Calculated properties

crystal, symmetry, theory, density ρ [g/cm³], nearest-neighbor distance averaged over all atoms [angstrom], lattice constant a [angstrom], cell length c [angstrom], average nearest-neighbor distance at the 6-coordinate Zr site [angstrom]
trigonal Zr2Sn3S5Se5, P3m1, rev-vdW-DF2, 4.945, 2.640, 3.751, 30.14, 2.614